According to r2SCAN+rVV10, CoCu$_{2}$GeAs$_{3}$ [C2/m] has a theoretical density of 7.33 g/cm^3, an energy relative to the most stable decomposition products of 103 meV per atom, a crystal binding energy relative to isolated atoms of 3.86 eV per atom and a total density of states (TDOS) at E$_{F}$ of 0.21 per eV per atom.